Calculated properties

DFT (PBEsol) run on orthorhombic In2Sc2YN5 [Imm2], (001) biaxial strain, ε = +1.6% finished: strain energy per atom = 7.615 meV atom⁻¹, mean in-plane stress (negative in compression) = 6.051 GPa
PET-OMAD-S (machine-learned potential) run on tetragonal ZnCdCs6Br10 [I-42m], (001) biaxial strain, ε = +1% finished: strain energy per atom = 0.317 meV atom⁻¹, mean in-plane stress (negative in compression) = 0.126 GPa
DFT (PBEsol) run on orthorhombic Fe2LaAsN [Cmcm], (100) biaxial strain, ε = +2% (remark: doubtful) finished: strain energy per atom = 9.823 meV atom⁻¹
r2SCAN meta-GGA run on orthorhombic PdBa2O3 [Immm], under biaxial strain of +3% in the (001) plane, other dimensions fixed finished: strain energy per atom = 19.75 meV atom⁻¹, mean in-plane stress (negative in compression) = 5.862 GPa
DFT (PBE) run on RuNiAl2 [P4/mmm], +3.6% uniaxial strain along [001] (remark: doubtful: it includes the strain energy of another functional's geometry) finished: strain energy per atom = 0.690 meV atom⁻¹
PET-MAD-S 1.6 (machine-learned potential) run on BaSrTi2O6 [R3m], -2% biaxial strain in the (0001) plane finished: strain energy per atom = 10.66 meV atom⁻¹, mean in-plane stress (negative in compression) = -7.181 GPa
r2SCAN meta-GGA run on tetragonal MoWO6 [P4/nmm], (001) biaxial strain, ε = -0.5% finished: strain energy per atom = 0.952 meV atom⁻¹, mean in-plane stress (negative in compression) = -2.031 GPa
DFT (PBEsol) run on tetragonal hafnium(IV) oxide, (001) biaxial strain, ε = -1% finished: strain energy per atom = 4.508 meV atom⁻¹, mean in-plane stress (negative in compression) = -6.379 GPa
PET-OMat-S (machine-learned potential) run on Ni5AuZn6 [Pmmm], -1% uniaxial strain along [100] finished: strain energy per atom = 0.235 meV atom⁻¹, uniaxial normal stress (compression negative) = -0.578 GPa
PET-MAD-S 1.6 (machine-learned potential) run on orthorhombic TiZrSi4 [Amm2], under biaxial strain of +1% in the (001) plane, other dimensions fixed finished: strain energy per atom = 3.197 meV atom⁻¹, mean in-plane stress (negative in compression) = 3.252 GPa
DFT (PBEsol) run on nitratine (NaNO3) [R-3c], +0.75% biaxial strain in the (0001) plane finished: strain energy per atom = 0.126 meV atom⁻¹, mean in-plane stress (negative in compression) = 0.473 GPa
r2SCAN+D3(BJ) run on trigonal Mo2Nb2S5Se3 [P3m1], (0001) biaxial strain, ε = +1.6% finished: strain energy per atom = 7.073 meV atom⁻¹, mean in-plane stress (negative in compression) = 3.707 GPa
DFT (PBE) run on trigonal GeSi3 [P3m1], (10-10) biaxial strain, ε = +2% finished: strain energy per atom = 9.891 meV atom⁻¹, mean in-plane stress (negative in compression) = 3.609 GPa
PET-OMat-S (machine-learned potential) run on rhombohedral Al3In4P3As4 [R3m], (0001) biaxial strain, ε = +0.5% finished: strain energy per atom = 0.510 meV atom⁻¹, mean in-plane stress (negative in compression) = 0.633 GPa
PET-OMat-S (machine-learned potential) run on orthorhombic SnTiBa2O6 [Pmm2], ε_[001] = +0.5%, uniaxial finished: strain energy per atom = 0.148 meV atom⁻¹, uniaxial normal stress (compression negative) = 0.669 GPa
PET-OMat-S (machine-learned potential) run on tetragonal Co3Fe [P4/mmm], under biaxial strain of +2% in the (100) plane, other dimensions fixed finished: strain energy per atom = 11.09 meV atom⁻¹, mean in-plane stress (negative in compression) = 7.707 GPa
DFT (PBE) run on tetragonal GaInMn6C2 [P4/mmm], (001) biaxial strain, ε = +3% (remark: doubtful) finished: strain energy per atom = 17.28 meV atom⁻¹
MACE-MPA-0 (machine-learned potential) run on orthorhombic Ni3Pt5 [Cmm2], (100) biaxial strain, ε = +2% finished: strain energy per atom = 12.11 meV atom⁻¹, mean in-plane stress (negative in compression) = 6.792 GPa
DFT (PBE) run on monoclinic AlInO3 [Cc], ε_[010] = +1.5%, uniaxial finished: strain energy per atom = 0.862 meV atom⁻¹, uniaxial normal stress (compression negative) = 1.294 GPa
GFN1-xTB (tight binding) run on trigonal Al3P2As [P3m1], uniaxial [0001] strain of +1%, laterally clamped finished: strain energy per atom = 0.868 meV atom⁻¹, uniaxial normal stress (compression negative) = 1.274 GPa
DFT (PBE) run on orthorhombic nickel monogermanide [Pnma], (010) biaxial strain, ε = +1.6% (remark: doubtful) finished: strain energy per atom = 3.369 meV atom⁻¹
Vashishta (force field) run on SiO2 [I-4m2], +1.5% biaxial strain in the (100) plane, other dimensions held finished: strain energy per atom = 1.736 meV atom⁻¹, mean in-plane stress (negative in compression) = 0.879 GPa
PET-MAD-S 1.6 (machine-learned potential) run on orthorhombic AlCuNb2 [Pmmm], (001) biaxial strain, ε = -1% finished: strain energy per atom = 2.719 meV atom⁻¹, mean in-plane stress (negative in compression) = -2.566 GPa
DFT-LDA run on tetragonal Sr2AsH [P4/mmm], (001) biaxial strain, ε = -3% finished: strain energy per atom = 17.20 meV atom⁻¹, mean in-plane stress (negative in compression) = -3.892 GPa